We ran r2SCAN on Sr₂PdAuIn₄ (Amm2) and found that its EFG V_zz (Pd) is 4.68 ×10²¹ V/m², its Pd quadrupolar asymmetry parameter η_Q is 0.41, its absolute value of the nuclear quadrupole coupling constant of palladium is 74.6 MHz and its frequency of the uppermost Pd NQR line is 21.7 MHz. When LaRhZnIn₃ (Pmma) is calculated with r2SCAN, the volume-normalised absorption cross-section of a small spherical particle in water over 400–700 nm is 15 μm²/μm³ and the volume-normalised absorption cross-section of a small spherical particle in water over 700–1350 nm is 3.6 μm²/μm³. When C₂₆H₂₄Br₂CoN₄O₈ (P1̄) is calculated with r2SCAN+rVV10, the formation energy per atom is -0.31 eV per atom. We ran r2SCAN+rVV10 on RbPb₂YCl₈ (P2/m) and found that its average Bader charge of Rb is 0.86 e, its average Bader charge of Pb is 1.37 e, its average Bader charge of Y is 2.19 e and its average Bader charge of Cl is -0.72 e. We ran r2SCAN+rVV10 shifted to the HSE06 gap on BiGa2Te4 (I4/m) and found that its calculated energy difference ΔE (absorption onset minus band gap) is 0.44 eV, its direct-transition absorption onset at α = 10 × 10⁴ cm⁻¹ is 1.47 eV, its absorption coefficient at 589 nm from direct transitions is 9.1 per μm and its ideal solar conversion efficiency of a 0.5 micron thick PV cell without phonon-assisted absorption is 17.0 %. We ran r2SCAN on La₃Cu₄Ag₂ (C2/m) and found that its formation energy per atom is -0.21 eV per atom. When NiPdPtAu (P4mm) is calculated with r2SCAN, the imaginary part of the interband dielectric function at 0.5 eV is 96, the imaginary part of the interband dielectric function at 0.75 eV is 54, the imaginary part of the interband dielectric function at 1 eV is 41, the imaginary part of the interband dielectric function at 1.25 eV is 32, the imaginary part of the interband dielectric function at 1.5 eV is 28 and the imaginary part of the interband dielectric function at 2 eV is 19. When La₄MnSi₃O₁₃ (P6₃) is calculated with r2SCAN+U, the electron band mass is 0.78 m0.